Calculated properties

slab model of the orthorhombic Pca21 ZrO2 (100) surface (free-standing, 6 cation layers), spontaneous polarization along c, 1×2 cell, bare surfaces, co-doped with 1 Ta (on Zr) and 1 N (on O) per 51 Å², dopants in the outermost cation plane by r2SCAN+rVV10 (remark: not checked against measurements) → shortest distance from Ta to N 1.98 Å, mean change in the bond vectors far from the dopants 0.01 Å